DFT results

At the DFT (r2SCAN) level, a neutral N vacancy in Li3N (P6/mmm) (32-atom cell, N-rich) (remark: doubtful: it includes the strain energy of another functional's geometry) shows a formation enthalpy of 3.39 eV.

At the rev-vdW-DF2 level, the neutral S vacancy in lead(II) sulfide (No. 186) (36-atom supercell, Pb-rich conditions) (remark: doubtful) shows a formation enthalpy of 0.81 eV.

At the DFT (r2SCAN) level, the neutral Ge vacancy (site 1 of 3) in Ge3Si11 (No. 8) (56-atom supercell, Ge-rich conditions) shows a formation enthalpy of 3.82 eV.

At the DFT (r2SCAN) level, the neutral Ga vacancy in alpha-gallium(III) oxide (40-atom supercell, O-rich conditions) (remark: doubtful: it includes the strain energy of another functional's geometry) shows a formation enthalpy of 4.63 eV.

According to SevenNet-0 (machine-learned potential), a neutral interstitial Li atom in CuPt-ordered In2PAs (28-atom host supercell, chemical potentials taken from the elemental phases) has a formation enthalpy of -0.76 eV.

According to DFT (PBEsol), the neutral Sb vacancy (next to 1 Ga and 3 In) in In2GaSb3 (No. 156) (24-atom host supercell, chemical potentials taken from the elemental phases) has a formation enthalpy of 2.04 eV.

According to DFT (PBE), a neutral interstitial H atom in rutile iridium oxide (24-atom supercell, Ir-rich conditions) has a formation enthalpy of 0.20 eV.

According to DFT (PBEsol), a neutral Li antisite on the Ga site in Li3Ga2 (No. 166) (35-atom supercell, Ga-rich conditions) has a formation enthalpy of 1.28 eV.

According to PBE+D3(BJ), a neutral interstitial H atom in HfSnSe4 (No. 164) (24-atom host supercell, chemical potentials taken from the elemental phases) has a formation enthalpy of 0.62 eV.

At the DFT (PBEsol) level, a neutral Al vacancy (site 2 of 5) in WMoAl10 (P312) (36-atom cell, from the pure elements) shows a formation enthalpy of 2.08 eV.

According to PBE+D3(BJ), a neutral S antisite on the Se site (next to 2 Sn and 1 Ta) in TaSnS2Se2 (No. 6) (24-atom host supercell, chemical potentials taken from the elemental phases) has a formation enthalpy of -0.39 eV.

At the DFT (PBEsol) level, the neutral Pt self-interstitial in PtCuAl4 (No. 123) (24-atom host supercell, chemical potentials taken from the elemental phases) shows a formation enthalpy of -2.25 eV.

At the DFT (PBE) level, the neutral O vacancy in barium antimonate (No. 162) (27-atom host supercell, chemical potentials taken from the elemental phases) (remark: doubtful: it includes the strain energy of another functional's geometry) shows a formation enthalpy of 2.98 eV.

At the DFT (r2SCAN) level, the neutral Al vacancy (next to 10 Al and 2 Ni) in nickel trialuminide (No. 65) (32-atom supercell, Ni-rich conditions) (remark: doubtful) shows a formation enthalpy of 0.29 eV.

According to PBE+D3(BJ), the neutral Se vacancy (site 2 of 4) in NbW3Se8 (No. 25) (24-atom host supercell, chemical potentials taken from the elemental phases) has a formation enthalpy of 2.72 eV.

According to PET-MAD-S 1.6 (machine-learned potential), a neutral Sn antisite on the Sb site in Au2InSn2Sb (No. 115) (24-atom host supercell, chemical potentials taken from the elemental phases) has a formation enthalpy of -0.22 eV.

At the DFT (r2SCAN) level, the neutral Ti self-interstitial in Ti3MoN2 (No. 44) (30-atom supercell at -3% (001) epitaxial strain ({001} in tetragonal indexing), pure-element chemical potentials) shows a formation enthalpy of 2.86 eV.

According to SevenNet-l3i5 (machine-learned potential), the neutral Se vacancy (site 1 of 2) in 3R-molybdenum diselenide (No. 160) (36-atom supercell, Se-rich conditions) (remark: doubtful: it includes the strain energy of another functional's geometry) has a formation enthalpy of 2.40 eV.

At the rVV10 level, the neutral W vacancy (site 1 of 2) in WMoTe4 (No. 6) (24-atom host supercell, chemical potentials taken from the elemental phases) shows a formation enthalpy of 1.37 eV.

At the LAK level, a neutral Mg antisite on the Cd site in MgCdS2 (No. 166) (28-atom host supercell, chemical potentials taken from the elemental phases) (remark: doubtful: it includes the strain energy of another functional's geometry) shows a formation enthalpy of -1.72 eV.

According to DFT (PBEsol), a neutral B interstitial in WMo3N4 (P-6m2) (32-atom cell, from the pure elements) has a formation enthalpy of 4.84 eV.

At the DFT (PBE) level, a neutral Ga-on-P antisite in Ga4P3N (P-43m) (32-atom cell, from the pure elements) shows a formation enthalpy of 1.95 eV.

At the DFT (PBEsol) level, the neutral P self-interstitial in InGa3Al2P6 (No. 1) (24-atom host supercell, chemical potentials taken from the elemental phases) (remark: doubtful: it includes the strain energy of another functional's geometry) shows a formation enthalpy of 2.86 eV.

According to optB88-vdW, the neutral Al vacancy in beta-lithium aluminide (32-atom supercell, Al-rich conditions) (remark: doubtful: it includes the strain energy of another functional's geometry) has a formation enthalpy of 0.86 eV.